First-principles data

formula, space group, system, theory, defect formation energy without geometry optimisation [eV], Δμ_tot [Bohr magnetons]
Sb2 Sc1 Y3, No. 72, "neutral Sc monovacancy, Sc-rich chemical potentials", r²SCAN+rVV10, 1.68, -1.7
CaB6O10 (calcium hexaborate), No. 14, "neutral Ca monovacancy, Ca-rich chemical potentials", r²SCAN, 12.50, 2